Simulation summary

When Na₄SeSO₈ in F222, #22 is calculated with WC (remark: doubtful: it includes the strain energy of another functional's geometry), the mixing energy relative to Na₂SO₄ and Na₂SeO₄ in the Fddd structure is 2.896 meV atom⁻¹.